Simulation summary

Task: estimate the r2SCAN result for LaTiAl2O6 (P4/nbm).
Answer: magnetic moment 0.1 μB/atom